First-principles data

r²SCAN+rVV10 predicts that the reaction Si-C + H2O → Si-OH + H-C of one molecule with one Si-C bond in amorphous Si40C44H60 (SiC:H, [H] = 42 at.%) (a single bond of length 1.9 Å selected for low TS energy, target Si bound to 4 C, departing C bound to 4 Si at 86°, 121° and 122° from the bond) (remark: not checked against measurements; the glass is a bond-switching model) has an energy of the pre-reaction complex relative to the gas-phase molecule and the bare glass of -0.31 eV.